First-principles data

According to hybrid DFT (HSE06), Ge2Nb2O7 [C2/m] has a theoretical lowest direct bandgap of 2.904 eV.